formula; system; method; remark; result
Ti on the W site at the (114)[1-10] symmetric tilt grain boundary in C11b WSi2; substituting on the most open W site, one solute atom per 0.82 nm²; r²SCAN; not checked against measurements; segregation energy from a substitutional site in bulk WSi2 (negative if bound) -0.40 eV
W-site Al at the commensurate tetragonal WSi2(110)/TiN(111) heterointerface, Ti-terminated on the TiN side; one solute atom per 0.71 nm², matched at 4:9 surface cells, rotated by 0.2°, TiN strained by 1.2% and 0.4%; r²SCAN; "not checked against measurements; an idealized interface, with no sites tried inside the TiN"; segregation energy from a substitutional site in bulk WSi2 (negative if bound) (most stable site) -2.24 eV
Cu substituting for W at the tetragonal WSi2(110)/Ta-terminated WC-type TaN(0001) coincidence interface; substituting on the most compressed W site, one solute atom per 0.71 nm², matched at 4:9 surface cells, rotated by 0.2°, TaN strained by 3.1% and 2.3%; r²SCAN; "not checked against measurements; an idealized interface, with no sites tried inside the TaN"; segregation energy from a substitutional site in bulk WSi2 (negative if bound) -0.17 eV